DFT results

rev-vdW-DF2 run on elementary step N₂H₄* + O* → NH₂NH* + OH* on Mo(111) finished: N-H distance in the transition state (breaking bond) = 1.32 Å, H-O distance in the transition state (forming bond) = 1.20 Å, magnitude of the transition state's imaginary frequency (rigid slab) = 980 cm-1, net Bader charge on the adsorbate in the transition state = -1.11 e, zero-point correction to the forward barrier = -0.13 eV